Computed values

PBEsol on r2SCAN geometries run on initially bare Si(100), with buckled dimers (p(2×2)), after adding 13.5 F per nm², one impact of a neutral 25 eV Ar atom, incident along the normal, on a line that passes 0.72 Å from F 1.0 Å above the top and 1.81 Å from Si 0.2 Å below the top, slab at 0 K, at the moment of the greatest force on the projectile (remark: not checked against measurements; one trajectory, not a mean) finished: PE vs. resting slab + distant projectile = 8.32 eV
PBE0-D3(BJ) run on gas-phase reaction SiH3(StBu) → SiH3(SH) + Me2C=CH2 (remark: not checked against measurements) finished: enthalpy of reaction at 298 K = 82.2 kJ/mol, ΔS(298 K, 1 bar) for the reaction = 174 J/(mol K)
harmonic transition-state theory on rev-vdW-DF2 run on reaction IrO(MeCp)* → Ir(MeCp)* + O* on Ir(111) (remark: this method missed its lab check on barriers) finished: lg(k_fwd/s⁻¹) at 200 °C = 8.1, lg(k_fwd/s⁻¹) at 300 °C = 9.2, lg(k_fwd/s⁻¹) at 400 °C = 9.9, log10 of the reverse rate coefficient in s⁻¹ per surface site at 300 °C, for unit coverages of the reacting species = 5.8
rev-vdW-DF2//r2SCAN+rVV10 run on InF3(01-12) facet, reaction In(hfac)* + F* + Hhfac(g) → In(hfac)2* + HF(g) at a top In atom (originally bonded to 6 F), 1.17 nm² slab cell (remark: not checked against measurements; a state may be metastable; crowded by its periodic images) finished: ΔE_uptake of the ligand = 0.52 eV